First-principles data

crystal; space group; functional; directionally averaged hole effective mass (harmonic mean) [m0]
rhombohedral CaMgSe2; R-3m, no. 166; DFT (r2SCAN); 0.437